Within PBE+D3(BJ), Sb2S3 (diantimony trisulfide) in No. 62 is found to have a largest S–ligand distance in the first coordination shell of 2.670 Å. ZrCe2S6 in No. 164 was studied in LDA, where its volume equals 21.1 A^3/atom. GeSnC2 in No. 160 was studied in PBE, where its volume equals 14.8 A^3/atom. HgS (mercury(II) sulfide) in No. 186 was studied in PET-MAD-S 1.6 (machine-learned potential), where its lowest q = 0 optical phonon frequency ν_opt (minus sign if imaginary) equals 17.89 1/cm.